## HfO2 (amorphous, 6.7 surface OH per nm²), O atom (bonded to H and C, and to Hf of the surface; donating an H bond to O) of intact adsorbed hexafluoroacetylacetone (enol), coverage 0.84 × 10¹⁴ cm⁻²
r2SCAN ΔSCF on r2SCAN+rVV10 geometries results
remark: its lab check passed, but had no case like this; one small patch, and a learned potential made the glass; at best metastable, as a reacted form is lower; a bond of the surface opens
core-level O 1s binding energy (from the vacuum level of the adsorbate-free surface, calibrated to one measured line): 538.11 eV
core-level O 1s binding-energy shift (relative to the substrate's own line): 3.76 eV
initial-state part of the O 1s shift (relative to the substrate's own line): 2.49 eV
final-state (screening) part of the O 1s shift (relative to the substrate's own line): 1.27 eV

## clean α-Al2O3(0001), surface O atom (bonded to H and 3 Al; donating an H bond to O; 0.1 Å below the adsorbate-free surface's top heavy atom) beside reacted hexafluoroacetylacetone (enol) (split into C5HF6O2 (on Al) and H (on O)), coverage 0.73 × 10¹⁴ cm⁻²
HSE06 ΔSCF on r2SCAN+rVV10 geometries results
remark: its lab check passed, but had no case like this; other products may be lower
core-level O 1s binding energy (from the vacuum level of the adsorbate-free surface, calibrated to one measured line): 538.09 eV
core-level O 1s binding-energy shift (relative to the substrate's own line): 2.85 eV

## clean W(110), O atom (bonded to 3 W of the surface; one of 2 alike) of reacted O2 (split into 2 × O (on W)), coverage 0.88 × 10¹⁴ cm⁻²
PBEsol ΔSCF on r2SCAN+rVV10 geometries results
remark: its lab check passed, but had no case like this; other products may be lower
core-level O 1s binding energy (from the Fermi level, calibrated to one measured line): 530.77 eV

## AlN(0001), with NH2 on three in four of the top Al atoms and NH3 on the rest, O atom (in CHO2, which has no bond to the surface; bonded to C; accepting 2 H bonds from N; one of 2 alike) of reacted HCOOH (split into CHO2 (with no bond to the surface) and H (on N)), coverage 1.00 per nm²
r2SCAN ΔSCF on r2SCAN+rVV10 geometries results
remark: its lab check passed, but had no case like this; the slab has an unscreened polarization field; the slab's own field lowers the top's lines by roughly 0.55 eV against the substrate's; other products may be lower
core-level O 1s binding energy (from the vacuum level of the adsorbate-free surface, calibrated to one measured line): 534.77 eV

## α-cristobalite SiO2(101) with 4.9 single silanols per nm², surface O atom (bonded to Si, and to Mo of the adsorbate; level with the adsorbate-free surface's top heavy atom) beside the adsorbed product of the step O-MoOCl3* + H → O-MoOCl2* + HCl (earlier: MoOCl4 binds at O-H and loses Cl as HCl), coverage 0.61 per nm²
r2SCAN ΔSCF on r2SCAN+rVV10 geometries results
remark: its lab check passed, but had no case like this; the product may have lower forms
core-level O 1s binding energy (from the vacuum level of the adsorbate-free surface, calibrated to one measured line): 536.99 eV
core-level O 1s binding-energy shift (relative to the substrate's own line): -0.98 eV
initial-state part of the O 1s shift (relative to the substrate's own line): -0.15 eV
final-state (screening) part of the O 1s shift (relative to the substrate's own line): -0.83 eV

## amorphous InGaZnO4 with 6.9 OH per nm², surface O atom (bonded to Ga, and to Si of the adsorbate; 0.1 Å above the adsorbate-free surface's top heavy atom) beside the adsorbed product of the step O-H* + SiH3(NiPr2) → O-SiH3* + HNiPr2, coverage 0.86 per nm²
r2SCAN ΔSCF on r2SCAN+rVV10 geometries results
remark: its lab check passed, but had no case like this; one small patch, and a learned potential made the glass; the surface is metastable, as it has a lower form; the product may have lower forms
core-level O 1s binding energy (from the vacuum level of the adsorbate-free surface, calibrated to one measured line): 536.08 eV
core-level O 1s binding-energy shift (relative to the substrate's own line): 1.54 eV
initial-state part of the O 1s shift (relative to the substrate's own line): 0.25 eV
final-state (screening) part of the O 1s shift (relative to the substrate's own line): 1.29 eV

## OH/4H-SiC(0001) (1 OH on every top-layer Si), surface O atom (bonded to H and Si, and to Hf of the adsorbate; level with the adsorbate-free surface's top heavy atom; one of 2 alike) beside the adsorbed product of the step O-H* + HfCl4 → O-HfCl3* + HCl, coverage 1.02 × 10¹⁴ cm⁻²
HSE06 ΔSCF on r2SCAN+rVV10 geometries results
remark: its lab check passed, but had no case like this; an idealized termination; the product may have lower forms
core-level O 1s binding energy (from the vacuum level of the adsorbate-free surface, calibrated to one measured line): 537.60 eV

## W(110)/amorphous Al2O3/W(110) with an excess of 6.2 O atoms nm⁻², O atom (bonded to 3 Al at 1.76 to 1.84 Å; 5.3 Å into the amorphous Al2O3 from the electrode's outer plane) in a stack
LAK ΔSCF on r2SCAN geometries results
remark: atoms' shifts narrowly missed their lab check; one small model of the interface; the stack has a lower, rebuilt form; the oxide's binding energies are probably too high
core-level O 1s binding energy (from the Fermi level, calibrated to one measured line): 532.42 eV

## O-precovered Ru(0001) (0.25 ML, hcp sites, 2×2), surface O atom (bonded to 3 Ru, and to Mo of the adsorbate; level with the adsorbate-free surface's top heavy atom) beside intact adsorbed MoCl5, coverage 0.99 × 10¹⁴ cm⁻²
RPBE ΔSCF on r2SCAN+rVV10 geometries results
remark: its lab check passed, but had no case like this; at best metastable, as a reacted form is lower
core-level O 1s binding energy (from the Fermi level, calibrated to one measured line): 530.93 eV

## Mo(110) with half a monolayer of O adsorbed at three-fold hollows in a (2×1) pattern, O atom (bonded to C; O-C 1.14 Å) of intact adsorbed W(CO)6, coverage 0.89 × 10¹⁴ cm⁻²
PBEsol ΔSCF on r2SCAN+rVV10 geometries results
remark: its lab check passed, but had no case like this; at best metastable, as a reacted form is lower
core-level O 1s binding energy (from the Fermi level, calibrated to one measured line): 533.02 eV

## hydroxylated monoclinic ZrO2(-111), with 4.5 bridging OH per nm², O atom (in CH3O3S; bonded to S, and to Zr of the surface; one of 3 alike) of the adsorbed product of the step OH* + MeSO3H → O3SMe* + H2O, coverage 0.75 per nm²
r2SCAN ΔSCF on r2SCAN+rVV10 geometries results
remark: its lab check passed, but had no case like this; the product may have lower forms
core-level O 1s binding energy (from the vacuum level of the adsorbate-free surface, calibrated to one measured line): 537.13 eV
core-level O 1s binding-energy shift (relative to the substrate's own line): 2.46 eV
initial-state part of the O 1s shift (relative to the substrate's own line): 1.24 eV
final-state (screening) part of the O 1s shift (relative to the substrate's own line): 1.22 eV

## clean (110)-oriented NiAl surface, O atom (bonded to C, and to Al of the surface) of intact adsorbed acetic acid, coverage 1.08 × 10¹⁴ cm⁻²
RPBE ΔSCF on r2SCAN+rVV10 geometries results
remark: its lab check passed, but had no case like this; at best metastable, as a reacted form is lower
core-level O 1s binding energy (from the Fermi level, calibrated to one measured line): 532.61 eV

## bare Ir(111), O atom (bonded to N) of intact adsorbed NO, coverage 0.98 per nm²
r2SCAN ΔSCF on r2SCAN+rVV10 geometries results
core-level O 1s binding energy (from the Fermi level, calibrated to one measured line): 530.45 eV

## bare C54-TiSi2(001), O atom (bonded to N, and to Ti of the surface) of intact adsorbed NO, coverage 0.64 per nm²
r2SCAN ΔSCF on r2SCAN+rVV10 geometries results
remark: its lab check passed, but had no case like this; the thin slab distorts; the surface is metastable, as it has a lower form; at best metastable, as a reacted form is lower
core-level O 1s binding energy (from the Fermi level, calibrated to one measured line): 530.86 eV

## hydroxyl-covered hexagonal La2O3(0001) bearing 10.0 OH groups per square nanometer, surface O atom (bonded to 2 La, and to Hf of the adsorbate; 0.2 Å below the adsorbate-free surface's top heavy atom; one of 2 alike) beside the adsorbed product of the step O-H* + O-Hf(NMe2)3* → (O)2Hf(NMe2)2* + HNMe2 (earlier: Hf(NMe2)4 binds at O-H and loses NMe2 as HNMe2), coverage 0.83 × 10¹⁴ cm⁻²
HSE06 ΔSCF on r2SCAN+rVV10 geometries results
remark: its lab check passed, but had no case like this; one of several forms of this termination; the surface is metastable, as it has a lower form; the product may have lower forms; a little less sure, as it converged slowly
core-level O 1s binding energy (from the vacuum level of the adsorbate-free surface, calibrated to one measured line): 532.47 eV

## sandwich of non-crystalline HfO2 between TiN(001) slabs (oxygen content raised by 5.2 atoms per nm²), O atom (bonded to 1 Al at 1.76 Å and 2 Hf at 2.03 to 2.08 Å; bonded to the added Al; 4.0 Å into the amorphous HfO2 from the electrode's outer plane) at Al on Hf's site (3.1 Å into the amorphous HfO2 from the electrode's outer plane) in a stack
PBEsol ΔSCF on r2SCAN geometries results
remark: atoms' shifts narrowly missed their lab check; one small model of the interface; the stack has a lower, rebuilt form; includes a wider rearrangement of the stack; the oxide's binding energies are probably too high
core-level O 1s binding energy (from the Fermi level, calibrated to one measured line): 529.82 eV

## SiO2 on diamond(111), mean line of the regular O atoms inside the amorphous SiO2 in a stack
r2SCAN ΔSCF on HSE06 geometries results
remark: one small model of the interface
core-level O 1s binding energy (from the valence band maximum of diamond, calibrated to one measured line): 532.63 eV

## pristine p(2×2)-reconstructed Si(100) with buckled dimers, O atom (bonded to C, and to Si of the surface) of intact adsorbed CF3COOH, coverage 0.85 × 10¹⁴ cm⁻²
HSE06 ΔSCF on r2SCAN+rVV10 geometries results
remark: at best metastable, as a reacted form is lower
core-level O 1s binding energy (from the vacuum level of the adsorbate-free surface, calibrated to one measured line): 536.52 eV

## W(110)/amorphous HfO2/W(110) with an excess of 6.2 O atoms nm⁻², O atom (bonded to 2 W at 2.15 to 2.16 Å and 2 Hf at 2.21 to 2.35 Å; 1.6 Å into the amorphous HfO2 from the electrode's outer plane) in a stack
PBEsol ΔSCF on r2SCAN geometries results
remark: atoms' shifts narrowly missed their lab check; one small model of the interface; the stack has a lower, rebuilt form; the oxide's binding energies are probably too high
core-level O 1s binding energy (from the Fermi level, calibrated to one measured line): 530.94 eV

## sandwich of non-crystalline Al2O3 between TaN(001) slabs (oxygen content raised by 4.8 atoms per nm²), O atom (bonded to 2 Al at 1.72 to 1.74 Å with an angle of 123°; 4.3 Å into the amorphous Al2O3 from the electrode's outer plane) in a stack
r2SCAN ΔSCF results
remark: atoms' shifts narrowly missed their lab check; one small model of the interface; the stack has a lower, rebuilt form; the oxide's binding energies are probably too high
core-level O 1s binding energy (from the Fermi level, calibrated to one measured line): 530.80 eV

## bare CoSi2(111) slab whose topmost trilayer is Si–Co–Si, O atom (bonded to O, and to Si of the surface; one of 2 alike) of intact adsorbed O2, coverage 0.91 × 10¹⁴ cm⁻²
PBEsol ΔSCF on r2SCAN+rVV10 geometries results
remark: its lab check passed, but had no case like this; at best metastable, as a reacted form is lower; a bond of the surface opens
core-level O 1s binding energy (from the Fermi level, calibrated to one measured line): 530.90 eV

## amorphous HfO2 film with Ti3AlC(001) top and bottom electrodes, O atom (bonded to 4 Hf at 2.01 to 2.48 Å; 4.2 Å into the amorphous HfO2 from the electrode's outer plane) in a stack
LAK ΔSCF on r2SCAN geometries results
remark: atoms' shifts narrowly missed their lab check; one small model of the interface; the stack's own moments are left out; the oxide's binding energies are probably too high
core-level O 1s binding energy (from the Fermi level, calibrated to one measured line): 531.56 eV

## clean Rh(111), O atom (bonded to C and Si, and to Rh of the surface; one of 3 alike) of intact adsorbed Si(OEt)4, coverage 1.01 × 10¹⁴ cm⁻²
PBEsol ΔSCF on r2SCAN+rVV10 geometries results
remark: its lab check passed, but had no case like this; the hole is probably overscreened in this small cell
core-level O 1s binding energy (from the Fermi level, calibrated to one measured line): 532.78 eV

## monoclinic HfO2(010) between Mo(110) electrodes, O atom (bonded to 3 Hf at 2.02 to 2.17 Å; 4.4 Å into the monoclinic HfO2(010) from the electrode's outer plane) in a stack
PBEsol ΔSCF on r2SCAN geometries results
remark: atoms' shifts narrowly missed their lab check; one small model of the interface; the oxide's binding energies are probably too high
core-level O 1s binding energy (from the Fermi level, calibrated to one measured line): 530.87 eV

## amorphous Al2O3 between Ru(0001) electrodes, O atom (bonded to 3 Al at 1.78 to 1.91 Å; 5.0 Å into the amorphous Al2O3 from the electrode's outer plane) in a stack
PBEsol ΔSCF on r2SCAN geometries results
remark: atoms' shifts narrowly missed their lab check; one small model of the interface; the stack has a lower, rebuilt form; the oxide's binding energies are probably too high
core-level O 1s binding energy (from the Fermi level, calibrated to one measured line): 531.08 eV

## TiN(111), with a full layer of O in the places of the next N, and H on one O in three, surface O atom (bonded to 3 Ti; level with the adsorbate-free surface's top heavy atom) beside reacted N2O (split into N2 (with no bond to the surface) and O (on Ti)), coverage 1.08 per nm²
PBEsol ΔSCF on r2SCAN+rVV10 geometries results
remark: its lab check passed, but had no case like this; an idealized termination; other products may be lower
core-level O 1s binding energy (from the Fermi level, calibrated to one measured line): 530.43 eV

## (111) facet of In2O3 in the bixbyite structure, hydroxylated to 3.4 bridging OH per nm², surface O atom (bonded to 3 In, and to Hf of the adsorbate; 0.6 Å below the adsorbate-free surface's top heavy atom) beside the adsorbed product of the step O-H* + Hf(NEtMe)4 → O-Hf(NEtMe)3* + HNEtMe, coverage 0.56 × 10¹⁴ cm⁻²
r2SCAN ΔSCF on r2SCAN+rVV10 geometries results
remark: its lab check passed, but had no case like this; the product may have lower forms
core-level O 1s binding energy (from the vacuum level of the adsorbate-free surface, calibrated to one measured line): 533.76 eV
core-level O 1s binding-energy shift (relative to the substrate's own line): -0.11 eV
initial-state part of the O 1s shift (relative to the substrate's own line): -0.16 eV
final-state (screening) part of the O 1s shift (relative to the substrate's own line): 0.05 eV